First-principles data

| Compound | Case | Functional | Remark | Infrared intensity (per cell, field normal to the surface) [km/mol] |
|---|---|---|---|---|
| amorphous SiO₂ surface model (OH coverage = 4.1 nm⁻²) | band of the bend of OH bonded to Si (the highest in wavenumber of 3 such; one mode per cell) at the reacting site before the step O-H* + O-Hf(OH)3* → (O)2Hf(OH)2* + H2O (earlier: HfCl4 binds at O-H and loses Cl as HCl, then H2O replaces the grafted group's Cl with OH, releasing HCl (three times)), 1.5 nm² per periodic cell | rev-vdW-DF2 | not checked against measurements; one small patch, and a learned potential made the glass | 0.1 |